According to r2SCAN meta-GGA, Au2Eu3 (#148) has a volume of 29.7 Å³/atom.